- bare α-Al2O3(0001), band of the Hf-O stretch of O bonded to Al and Hf (mixed with the antisymmetric Al-O stretch of O bonded to three Al and Hf; Al-O stretch of O bonded to three Al and Hf; one mode per cell) at the reacting site after the step HfCl3* → HfCl2* + Cl* (earlier: HfCl4 dissociates at its bond to Cl), 1.4 nm² cell: rev-vdW-DF2 (remark: not checked against measurements; other bonds also changed, which the equation doesn't show; the product may have lower forms; less sure, as it couples to atoms that were held) infrared intensity (per cell, field normal to the surface) 72 km/mol
- amorphous SiO2 with a surface OH density of 4.1 nm⁻², band of the bend of OH bonded to Si (mixed with the Si-O stretch of OH bonded to Si; the lower in wavenumber of 2 such; one mode per cell) at the reacting site before the step O-H* + O-SiH3* → (O)2SiH2* + H2 (earlier: SiH3(NiPr2) binds at O-H and loses NiPr2 as HNiPr2), 1.5 nm² cell: DFT (PBEsol) (remark: not checked against measurements; one small patch, and a learned potential made the glass) infrared intensity (per cell, field normal to the surface) 130 km/mol
- H-saturated Si(100)-2×1 (two H per dimer, one on each Si), band of the symmetric B-Cl stretch of Cl bonded to B (mixed with the Si-B stretch of B bonded to two Cl and Si; motion of the slab's own bonds; the lower in wavenumber of 2 such; one mode per cell) at the reacting site after the step Si-H* + BCl3 → Si-BCl2* + HCl, 1.2 nm² cell: DFT (PBEsol) (remark: not checked against measurements; the product may have lower forms; less sure, as it couples to atoms that were held; rough, from few k-points) infrared intensity (per cell, summed over both in-plane directions) 3.1 km/mol
- H-saturated Ge(100)-2×1 (two H per dimer, one on each Ge), band of the N-C stretch of CH2 bonded to C and N (mixed with the rock of CH3 bonded to N; the higher in wavenumber of 2 such; one mode per cell) at the reacting site after the step Ge-H* + Hf(NEtMe)4 → Ge-Hf(NEtMe)3* + HNEtMe, 1.3 nm² cell: rev-vdW-DF2 (remark: not checked against measurements; the product may have lower forms) infrared intensity (per cell, field normal to the surface) 14 km/mol
- AlN(10-10), with one F on each top Al and one H on each top N, band of the antisymmetric Al-N stretch of NH bonded to three Al (7 modes per cell), 0.9 nm² cell: DFT (PBEsol) (remark: not checked against measurements) infrared intensity (per cell, field normal to the surface) 2.9 km/mol
- bare (110)-oriented Mo, band of the bend of CH bonded to two C and two Mo (mixed with the C-C stretch of CH bonded to two C and two Mo; the highest in wavenumber of 5 such; one mode per cell) at the reacting site after the step C5H5* → C5H4* + H* (earlier: Cp is adsorbed alone), 1.1 nm² cell: r2SCAN+rVV10 (remark: not checked against measurements; the product may have lower forms) infrared intensity (per cell, field normal to the surface) 0.0 km/mol
- bare (0001)-oriented Ru, band of the antisymmetric Ru-N stretch of NH bonded to three Ru (2 modes per cell) at the reacting site after the step NH2* → NH* + H* (earlier: NH2 is adsorbed alone), 1.0 nm² cell: r2SCAN+rVV10 (remark: not checked against measurements; the product may have lower forms) infrared intensity (per cell, field normal to the surface) 0.0 km/mol
- bare (111)-oriented Ir, band of the C-C stretch of CH bonded to two C and Ru (mixed with the bend of CH bonded to two C and Ru; the lower in wavenumber of 2 such; 5 modes per cell) at the reacting site after the step Ru(EtCp)2 → C14H17Ru* + H* (Ru(EtCp)2 dissociates at a C-H bond of an ethyl's CH3), 1.0 nm² cell: r2SCAN+rVV10 (remark: not checked against measurements; the product may have lower forms) infrared intensity (per cell, field normal to the surface) 0.8 km/mol
- aminated monoclinic HfO2(001) with surface densities of 3.8 bridging NH2/nm² and 3.8 bridging OH/nm², band of the wag of NH2 bonded to two Hf (2 modes per cell) at the reacting site after the step N-H* + HfCl4 → N-HfCl3* + HCl, 1.1 nm² cell: rev-vdW-DF2 (remark: not checked against measurements; the product may have lower forms) infrared intensity (per cell, field normal to the surface) 11 km/mol
- 2×1-reconstructed (001) face of Si0.75Ge0.25 otherwise covered with hydrogen, band of the antisymmetric deformation of SiH3 bonded to Si (4 modes per cell) at the reacting site after the step Si2H6(g) → SiH3* + SiH3* (at the two atoms of one dimer (bare Si and bare Si)), 2.4 nm² cell: rev-vdW-DF2 (remark: not checked against measurements; the product may have lower forms) infrared intensity (per cell, field normal to the surface) 5.1 km/mol
- amorphous InGaZnO4 with 6.9 OH per nm², band of the bend of OH bonded to Ga and In (the lower in wavenumber of 2 such; one mode per cell) at the reacting site before the step O-H* + Si2Cl6 → O-Si(SiCl3)Cl2* + HCl (SiCl3 = trichlorosilyl), 1.2 nm² cell: rev-vdW-DF2 (remark: not checked against measurements; one small patch, and a learned potential made the glass; less sure, as it couples to atoms that were held) infrared intensity (per cell, field normal to the surface) 15 km/mol
- β-Si3N4(0001) with surface densities of 6.0 nm⁻² for NH2 and 6.0 nm⁻² for NH, band of the bend of NH bonded to two Si (2 modes per cell) at the reacting site before the step Mo(CO)6 → Mo(CO)5* + CO, 1.5 nm² cell: r2SCAN+rVV10 (remark: not checked against measurements) infrared intensity (per cell, field normal to the surface) 25 km/mol
- bare (111)-oriented Al, band of the skeletal bend at N bonded to Al, two C and Hf (mixed with the rock of CH3 bonded to N; the higher in wavenumber of 2 such; one mode per cell) at the reacting site after the step Hf(NMe2)4 → Hf(NMe2)3* + NMe2*, 1.1 nm² cell: rev-vdW-DF2 (remark: not checked against measurements; the product may have lower forms) infrared intensity (per cell, field normal to the surface) 0.5 km/mol
- InP(110), clean surface, band of the Mo-P stretch of P bonded to three In and Mo (mixed with the motion of the slab's own bonds; one mode per cell) at the reacting site after the step MoO2Cl2 → MoO2Cl* + Cl*, 1.5 nm² cell: r2SCAN+rVV10 (remark: not checked against measurements; the product may have lower forms) infrared intensity (per cell, field normal to the surface) 5.8 km/mol
- Si0.5Ge0.5(100)-(2×1) at 1 ML H coverage (one H on each dimer atom), band of the bend of SiH bonded to three Ge (2 modes per cell) at the reacting site before the step Si-H* + Hf(NEtMe)4 → Si-Hf(NEtMe)3* + HNEtMe, 1.2 nm² cell: DFT (PBEsol) (remark: not checked against measurements; one random arrangement of the alloy) infrared intensity (per cell, field normal to the surface) 0.1 km/mol
- bare (111)-oriented Ni, band of the symmetric Ni-Cl stretch of Cl bonded to three Ni (mixed with the motion of the slab's own bonds; one mode per cell) at the reacting site after the step MoO2Cl2 → MoO2Cl* + Cl*, 0.8 nm² cell: rev-vdW-DF2 (remark: not checked against measurements; the product may have lower forms) infrared intensity (per cell, field normal to the surface) 0.5 km/mol
- bare (111)-oriented Rh, band of the symmetric Rh-O stretch of O bonded to three Rh (one mode per cell) at the reacting site after the step OMe* → O* + CH3* (earlier: OMe is adsorbed alone), 1.0 nm² cell: rev-vdW-DF2 (remark: not checked against measurements; the product may have lower forms) infrared intensity (per cell, field normal to the surface) 4.3 km/mol